First-principles data

r2SCAN + T-matrix run on 4H-silicon carbide, Ni(i), neutral defect in the 4H polytype (remark: not checked against measurements) finished: resonance frequency for phonon scattering = 4.9 THz